DFT results

DFT-PBEsol gives tetragonal CaCo2GeP [I4mm] an elastic stiffness c33 of 159.0 GPa, an elastic stiffness c44 of 91.61 GPa, an orientationally averaged unscreened plasma frequency of 3.589 eV, a Drude ħω_p (ab-plane component) of 3.320 eV, a Drude ħω_p (c-axis component) of 4.075 eV and a direction-averaged ρλ of 13.81 10⁻¹⁶ Ω m².
DFT-PBEsol gives rhombohedral KBiSeTe [R3m] an elastic stiffness c33 of 46.53 GPa, an elastic stiffness c44 of 19.95 GPa, an isotropic Poisson ratio (VRH) of 0.262, a longitudinal sound speed in the polycrystalline material of 3.081 km s⁻¹, a transverse wave speed cT in a polycrystalline solid of 1.750 km s⁻¹ and an elastic Debye temperature θD of 180.9 K.
DFT-PBEsol gives tetragonal TaZr2CN2 [I4mm] an elastic stiffness c33 of 615.8 GPa, an elastic stiffness c44 of 135.5 GPa, an orientationally averaged unscreened plasma frequency of 6.798 eV, a Drude ħω_p (ab-plane component) of 7.793 eV, a Drude ħω_p (c-axis component) of 4.144 eV and a direction-averaged ρλ of 9.282 10⁻¹⁶ Ω m².
DFT-r2SCAN predicts that tetragonal zircon BVO has an elastic stiffness c33 of 286.4 GPa, an elastic stiffness c44 of 36.96 GPa, an isotropic Poisson ratio (VRH) of 0.364, a longitudinal sound speed in the polycrystalline material of 5.306 km s⁻¹, a transverse wave speed cT in a polycrystalline solid of 2.457 km s⁻¹ and an elastic Debye temperature θD of 338.9 K.